We ran rev-vdW-DF2 on the reaction Ru(EtCp)(dmpd)* → Ru(CH3C(CH)CHC(CH2)CH3)(EtCp)* + H* on Ru(0001) precovered with 1.3 (EtCp) per nm² (1.59 nm² cell, dmpd: 2,4-dimethylpentadienyl) (remark: this method missed its lab check on clean surfaces' barriers; the barrier may be too high, as the path starts above the reactants' lowest state) and found that its E_TS − E_IS, with the adsorbed reactant as initial state is 0.71 eV and its E_TS(covered) − E_TS(clean), both relative to the gas phase is 0.63 eV.
We ran r2SCAN+rVV10//rev-vdW-DF2 on CH3F* dissociation to CH3* + F* at the (111) surface of molybdenum (remark: the same calculation in rev-vdW-DF2 missed its lab check) and found that its E_TS − E_IS, with the adsorbed reactant as initial state is 0.70 eV and its apparent activation energy relative to the gas-phase reactant is 0.17 eV.